Calculated properties

W8Cr (I4/mmm, no. 139) | vdW-DF-cx | density of states within about 0.2 eV of the Fermi level 0.500 states/eV per atom
SrCaRuH6 (F-43m, no. 216) | GLLB-SC | mean electron effective mass 0.70 m_e
wurtzite-stannite Cu2HgSiS4, Be incorporated on the Si sublattice (Be_{Si}), 1 in 4 | HSE | calculated widest gap near the Fermi level 1.680 eV | calculated gap between filled and empty levels 0.000 eV
Ta2PdC (R-3m, no. 166), neutral Pd on the Ta site (Pd_{Ta}), 28-atom cell | r²SCAN | density of states within about 0.4 eV of the Fermi level 0.501 states/eV per atom
HgZn2CdS4 (Pm, no. 6) | PET-MAD-S 1.6+D3(BJ) (machine-learned potential) | shear modulus (Hill average) 20.13 GPa | Young's modulus (Hill average) 54.79 GPa | highest zone-centre vibration of the computed cell 333.2 cm⁻¹ | energy of mixing from HgZn3S4 and HgCd3S4 in the Amm2 structure 16.66 meV/atom | Poisson's ratio (Hill average) 0.361 | longitudinal speed of sound in a polycrystal 4.156 km/s
stannite Cu2ZnSnS4, Nb incorporated on the Zn sublattice (Nb_{Zn}), 1 in 4 | r²SCAN | calculated gap between filled and empty levels 0.000 eV
GdZnAsO (P4/nmm, no. 129) | r²SCAN | net magnetic moment 1.8 μB/atom
Zr4Zn2S (C2/m), (100) surface, 8.9 Å film | vdW-DF3-opt2 | calculated band gap 0.0 eV